Computed values

| Compound | Case | Functional | Remark | Ga 2p core-electron binding energy shift (ΔCEBE) from gas-phase GaCl$_{3}$ (vacuum-level reference) to the solid (GaN VBM reference) [eV] |
|---|---|---|---|---|
| slab of GaN with SiO$_{2}$-covered polar faces | mean line of the regular Ga atoms inside the GaN in a stack | HSE06 ΔSCF | one small model of the interface | -11.11 |
| fully strained Al$_{0.25}$Ga$_{0.75}$N on (0001) GaN | mean line of the regular Ga atoms inside the GaN in a stack | HSE06 ΔSCF | one small model of the interface; the alloy is an ordered stand-in | -11.14 |
| Si$_{3}$N$_{4}$ on (1$\bar{1}$00) GaN | mean line of the regular Ga atoms inside the GaN in a stack | PBEsol ΔSCF on HSE06 geometries | one small model of the interface | -10.27 |
| fully strained Al$_{0.5}$Ga$_{0.5}$N on (0001) GaN | mean line of the regular Ga atoms inside the Al0.5Ga0.5N in a stack | PBEsol ΔSCF on HSE06 geometries | one small model of the interface; the alloy is an ordered stand-in; includes this model's interface dipole | -10.04 |